First-principles data

r²SCAN+D3(BJ) gives BiSeI (P21/m) a shortest center-to-vertex distance in the I coordination polyhedron of 3.244 Å and a longest I–X distance (X = first-shell neighbor) of 3.319 Å.